Computed values

r2SCAN+rVV10 with HSE06 band edges gives a V_Te center in magnesium zinc telluride Mg3ZnTe4 (space group P-43m, cubic) a zero phonon line (hole capture at charge +1) of 1.49 eV, a relaxation energy (hole capture at charge +1) of 1.13 eV, a mean phonon energy (hole capture at charge +1) of 18 meV, a lower bound on the Huang Rhys factor (hole capture at charge +1) of 63.7 and a classical barrier to nonradiative capture (hole capture at charge +1) of 0.03 eV.